Task: estimate the GLLB-SC result for a free-standing 2D crystal of Bi₂Sb₄Se₆Te₃.
Answer: mean electron mass 0.12 m_e

Q: What does DFT (PBE) give for MnSiCO [Cm, no. 8] (ε_biax = -0.75% in the (001) plane) (remark: doubtful)?
A: The mean electron mass is 1.70 m_e.